Q: What does DFT (LDA) give for a neutral arsenic antisite on the phosphorus site (As<sub>P</sub>) in Ca<sub>2</sub>MgPAs (Cmc2<sub>1</sub>) (30-atom cell, from the pure elements) (remark: doubtful: it includes the strain energy of another functional's geometry)?
A: The formation energy is -0.10 eV.

Task: estimate the optB88-vdW result for a neutral Ge-on-Sn antisite (4-fold site) in La2Ir4Sn3Ge (P-4m2) (30-atom cell, from the pure elements) (remark: doubtful: it includes the strain energy of another functional's geometry).
Answer: formation energy -1.11 eV